Calculated properties

crystal  symmetry  case  method  remark  result
Ge(111) surface with each topmost Ge atom bonded to one H atom  -  etch step (*Ge)3Ge(CH3) + H2O(g) → (*Ge)2Ge(CH3)(OH) + *GeH (H2O breaking the Ge-Ge back bond), A_cell = 1.25 nm²  rev-vdW-DF2//r2SCAN+rVV10  r2SCAN+rVV10 missed its lab check on barriers  activation barrier (from the adsorbed state) 2.05 eV; transition-state energy (relative to the separated reactants) 1.94 eV; reverse barrier 0.95 eV; overall barrier (largest rise from any state to a later one) 2.05 eV
reaction SiH3N(CH3)2* → N(CH3)2* + SiH3* on Co/Si-terminated CoSi(100) precovered with 3.4 N(CH3)2 per nm²  -  slab cell with a surface area of 1.17 nm²  r2SCAN+rVV10//rev-vdW-DF2  the same calculation in rev-vdW-DF2 missed its lab check on clean surfaces' barriers; the layer rearranges into a higher form than its reference, and a lower one may exist; it may split as it lands; the barrier may be too high, as the path starts above the reactants' lowest state; the slab's lower magnetic state isn't used  activation barrier from the adsorbed reactant 1.49 eV
α-cristobalite SiO₂(101) with 4.9 single Si-OH groups per nm²  -  reaction O-VO(OiPr)2* + H → O-VO(OiPr)(OCMe2)* + H2 (hydrogen abstraction by a radical; following O-H* + VO(OiPr)3 → O-VO(OiPr)2* + iPrOH; the grafted V is bonded to one O of the surface), in-plane supercell area 1.63 nm²  HSE06-D3(BJ)//r2SCAN+rVV10  not checked against measurements  adsorption energy before reaction (negative if bound) 0.06 eV; reaction energy (from the separated reactants to the separated products) -1.47 eV; reaction energy (from the separated reactants to the separated products, at the best site found) -1.58 eV; reaction energy (from the separated reactants to the adsorbed products, before desorption) -1.53 eV; desorption energy of the gaseous product 0.07 eV
free-standing (101) slab of tetragonal (P42/nmc) HfO₂ with 5 cation layers  -  nitrogen incorporated at both surfaces, 1 × (2 N replacing 3 O) per side in each 45 Å² surface cell, axes of the 3.6 × 3.6 × 5.2 Å cell  LDA on r2SCAN+rVV10 geometries  not checked against measurements; the bare film is only metastable; it may have no barrier to the lower form; only metastable  energy change from the bare film (per 3 O replaced by 2 N, taking up NH3 and giving off H2O, negative if favorable) 5.117 eV
AlOs  #221  vacancy-mediated migration of silver, replacing osmium, with an osmium-site vacancy as its partner  DFT (r2SCAN)  -  Bader charge of Ag (in the lowest state) -0.96 e; magnetic moment of Ag (in the lowest state) 0 μB; relaxation volume (in the lowest state) 2.3 Å³; shortest Ag-Al distance (in the lowest state) 2.68 Å; shortest Ag-Os distance (in the lowest state) 2.96 Å
gaseous Nb(NtBu)Cl3  -  name: (tert-butylimido)trichloroniobium  G0W0@ωB97X-D3(BJ)//ωB97X-D3(BJ)  not checked against measurements  binding energy of occupied level 1 (counted from the highest, with levels of like energy grouped) 10.3 eV; binding energy of occupied level 2 (counted from the highest, with levels of like energy grouped) 11.6 eV; binding energy of occupied level 3 (counted from the highest, with levels of like energy grouped) 12.1 eV; binding energy of occupied level 4 (counted from the highest, with levels of like energy grouped) 12.6 eV; binding energy of occupied level 5 (counted from the highest, with levels of like energy grouped) 12.9 eV; binding energy of occupied level 6 (counted from the highest, with levels of like energy grouped) 13.2 eV
Si(111), with one H on each top Si atom  -  etch step (*Si)3Si(OCH3) + HCl(g) → (*Si)2SiCl(OCH3) + *SiH (HCl breaking the Si-Si back bond), 1.15 nm² cell  r2SCAN+rVV10  -  length of the new Si-Cl bond in the product 2.10 Å; length of the new Si-H bond in the product 1.50 Å
rock salt AlN with C on 4.17% of the anion sites and O on 4.17% of the anion sites  -  Al₄₈C₂N₄₄O₂ cell at its equilibrium lattice parameters  HSE06 on r2SCAN+rVV10 geometries  this method missed its lab check  calculated band gap (counting any defect levels) 5.68 eV
amorphous In-Ga-Zn oxide (In:Ga:Zn = 1:4:1)  -  O atom (neighbours Ga at 1.80 Å (which has 4 O), Ga at 1.81 Å (4 O), Ga at 2.00 Å (4 O); 2.34 Å from the defect) at interstitial H (charge -1; as H on metal; nearest metals Ga at 1.6 Å, Zn at 1.8 Å, Ga at 2.8 Å, Ga at 2.9 Å and Ga at 3.0 Å)  HSE06 ΔSCF on r2SCAN geometries  not checked against measurements; a learned potential made the glass; usually not the lowest form at this charge; without the cell's charged background, about 0.2 eV higher per unit of positive charge  core-level O 1s binding-energy shift (relative to its element's mean in the defect-free film) -0.14 eV
β-Si3N4(0001) with 6.0 NH2 and 6.0 NH per nm²  -  band of the Si-N stretch of NH2 bonded to Si (mixed with the motion of the slab's own bonds; 6 modes per cell) at the reacting site before the step N-MoF5* + N2H4 → N-MoF4(NHNH2)* + HF (earlier: MoF6 binds at N-H and loses F as HF; one surface proton had also moved), 1.5 nm² cell  DFT (PBEsol)  not checked against measurements; less sure, as it couples to atoms that were held; rough, from few k-points  infrared intensity (per cell, summed over both in-plane directions) 710 km/mol
gaseous AlCl2(OiPr)  -  name: dichloro(isopropoxo)aluminium  binary-encounter-Bethe (BEB) theory on Hartree-Fock orbitals with an ωB97M-V threshold  this method missed its lab check  peak total electron-impact ionization cross section 17.3 Å²
GaN(0001) with three F for every four top Ga atoms  -  ligand transfer F* + SiHCl(CH3)2 → Cl* + SiHF(CH3)2, which hands Cl to a top Ga atom (originally bonded to 3 N and 3 F), 1.40 nm² slab cell  r2SCAN+rVV10  not checked against measurements; the polar slab has an unscreened field  energy of the most strongly bound state found (relative to the separated reactants) -2.15 eV
amorphous form of InGaZnO₄  -  Zn atom (bonded to 5 O; to 4 O without the defect; 3.82 Å from the defect) at an O vacancy holding one H (charge -1; as H on metal; the missing O was bonded to 2 In and 2 Zn; nearest metals Zn at 1.8 Å, Zn at 2.0 Å, In at 2.1 Å, In at 2.6 Å and Zn at 3.8 Å)  LAK on r2SCAN geometries  such values missed their lab check; a learned potential made the glass; it may ionize in a larger cell; metals trap two of the electrons, and in HSE06 such forms are almost never as stable as charge +1  quadrupole coupling C_Q of ⁶⁷Zn -14.1 MHz
Rh_5/IrO₂(110) (clean surface)  -  lowest-energy isomer identified, without surface reaction  RPBE  the same calculation in r2SCAN+rVV10 missed its lab check; may include a change of the surface itself; the thin slab distorts  energy to detach one atom as an isolated adatom 1.46 eV
substitutional gallium (Ga_Si) near the interface in an amorphous SiO₂-on-InGaZnO₄ stack, both layers amorphous  -  4-coordinated site (all O) in amorphous SiO₂, 1.0 Å away from interface 2  TASK  one site in one model; involves a charge at which the stack's own anions bond to each other; the same calculation in HSE06 missed its lab check  effective correlation energy U (charge 0) -0.68 eV
intermediate 2 of the HF₂⁻-induced Si-Si bond cleavage of SiH₂(SiH₃)-SiH₃, a cluster model of silicon, in water  -  2 further explicit waters, etchant at 1 mol/L, associative path; at this point: with the bond broken and a new group on the center  B3LYP-D4/C-PCM  -  Si-Si distance (bond to the leaving group) 3.006 Å; Si-F distance (new bond) 1.701 Å; angle between the new bond and the bond to the leaving group 168 degrees
rutile GeO₂  -  iridium replacing germanium  hybrid DFT (HSE06)  -  highest stable charge 1 e; lowest stable charge -1 e
a Ga vacancy near the interface of Al2O3 on As-terminated In0.5Ga0.5As(001)  -  8.4 Å into the In0.5Ga0.5As from interface 2, the lower As-terminated (001) face of In0.5Ga0.5As against Al2O3, at a site bonded to 4 As, Fermi level at the VBM of In0.5Ga0.5As, against α-Ga  hybrid DFT (HSE06)  one site in one model; a hybrid's energy for a metal is a doubtful reference; not checked against measurements  formation energy (charge -1) 4.17 eV; formation energy (charge -2) 4.30 eV; formation energy (charge -3) 4.86 eV
Mo2C  Pbcn  interstitial B, under 1 bar each of B2H6 and H2, if no compound forms  r2SCAN+rVV10 on rescaled r2SCAN geometries  not checked against measurements; beyond the dilute limit, so only a formal value  log10 of the solubility in B atoms per host atom (400 °C) 0.5; log10 of the solubility in B atoms per host atom (800 °C) 2.2
amorphous In-Zn mixed oxide with a molar In-to-Zn ratio of 1:1  -  hydroxyl's O at an O vacancy holding two H (charge +2)  HSE06 ΔSCF on r2SCAN geometries  a learned potential made the glass; some sites aren't minima in HSE06; some sites include a lasting rearrangement of the glass  scatter (1σ) of the core-level O 1s binding-energy shift (over 7 sites) 0.21 eV
amorphous oxide with a metal composition of In:Ga:Zn = 2:3:1  -  Ga atom (bonded to 4 O; 3.70 Å from the defect) at an O vacancy holding two H (charge 0; as two H on metals; the missing O was bonded to 1 In and 2 Ga; nearest metals Ga at 1.8 Å, In at 2.2 Å, Ga at 2.4 Å, Ga at 3.4 Å and Ga at 3.8 Å)  DFT (r2SCAN)  not checked against measurements; a learned potential made the glass; with the core hole its sign may differ  initial-state Ga 1s binding-energy shift (relative to its element's mean in the defect-free film) -0.05 eV; initial-state Ga 1s binding-energy shift (relative to the same atom without the defect) -0.09 eV
bulk GaP (F-43m) in which 1.56% of the gallium sites are occupied by cadmium (impurity density 3.9×10²⁰ cm⁻³)  -  periodic neutral impurities, r2SCAN lattice of the undoped host, spin-orbit coupling neglected  DFT (r2SCAN)  the same calculation in HSE06 missed its lab check  optical effective mass of the holes 0.480 m_e; unscreened plasma energy 1.05 eV
AlAs  -  complex of oxygen replacing arsenic and an aluminum vacancy, charge 0, C3v symmetry, local vibrational mode: the 5th highest of 5, 2-fold degenerate, in a phonon gap  DFT (r2SCAN)  the ground state's spin is unsure  share of the mode's kinetic energy (on a nearby As, the 3rd highest in share of 3 such) 0.05
a 3-atom Fe cluster on bare wurtzite ZnO(10-10)  -  unreacted with the surface  r2SCAN+rVV10  this method missed its lab check; rests on an intact structure that is metastable against reacting with the surface  energy of the heaped or upright form less the flat-lying form 0.85 eV
ZrSi2  Cmcm  Ru on Si's site, the lowest of the inequivalent sites  PBEsol on r2SCAN geometries  not checked against measurements  solution energy (against bulk Ru and bulk Si) 0.92 eV
bixbyite In2O3  Ia-3  vacancy of In next to a vacancy of O, on the In site with 6 O neighbours at a mean 2.19 Å, net spin 1 μB at charge +2 and 0 μB at charge +1  r2SCAN + one-dimensional multiphonon theory with HSE06 coupling  one charge is never the lowest (negative U); a lower electronic state was found; the host also self-traps holes; the repulsion is overstated; such values missed their lab check badly, and real capture can be far faster  direct multiphonon capture cross-section at 300 K (hole capture at charge +1) 4.7e-21 cm²
Rh(CH₂CHCH₂)₃* → Rh(CH₂CHCH₂)₂(CH₂CHCH)* + H* on Rh(100)  -  -  RPBE//rev-vdW-DF2  this method puts whole depositions too far uphill; a bond is so stretched that an adsorbate may be little more than its pieces  reaction energy (each species adsorbed separately) -0.33 eV
Hf(NEtMe)4 adsorbed on bare hexagonal La2O3(0001)  -  coverage 0.83 × 10¹⁴ cm⁻², molecular state  r2SCAN+rVV10  not checked against measurements  adsorption energy (negative if bound) -2.70 eV
polar orthorhombic (Pca21) Hf₀.₅Zr₀.₅O₂ with N on 3.12% of the anion sites and F on 3.12% of the anion sites  -  unstressed, disorder represented by a single Hf₁₆Zr₁₆O₆₀N₂F₂ quasirandom cell  r2SCAN+rVV10  not checked against measurements  Hill bulk modulus 223 GPa; Hill shear modulus 113 GPa
Al₃GaP₄  #215  tantalum interstitial defect, atomically ordered alloy  DFT (r2SCAN)  the spin is unsure; a lower state may be missing  local moment on the Ta atom (charge +2, in its PAW sphere) 1.44 μB; local moment on the Ta atom (charge +1, in its PAW sphere) 1.00 μB; local moment on the Ta atom (charge 0, in its PAW sphere) 0.52 μB
NTi₂  #136  Bᵢ diffusion, B₂H₆/H₂ atmosphere with 1 bar of each gas, along the fastest direction [001], extrapolated from the dilute regime assuming no compound forms  RPBE + harmonic transition-state theory on rescaled r2SCAN geometries and vibrations  not checked against measurements; one saddle of the network is mostly a move of host atoms, with an assumed prefactor  log10 of the permeability in atoms/(m s) (100 °C) 12.8
Ni₃Si  #221  zirconium replacing nickel, chemical potentials bounded by the elemental phases or spontaneous vacancy formation, competing compounds not considered  DFT (r2SCAN)  not checked against measurements  solution energy (Ni-rich, Zr from bulk Zr) 1.10 eV; solution energy (Si-rich, Zr from bulk Zr) 0.52 eV